Calculated properties

magnesium oxide, Mn(Mg), charge +1, spin 2, about D4h symmetry; PBEsol on HSE06 geometries; summed spin population Σρ(Mg): 0.03 electrons; summed spin population Σρ(Mn): 3.59 electrons; summed spin population Σρ(O): 0.37 electrons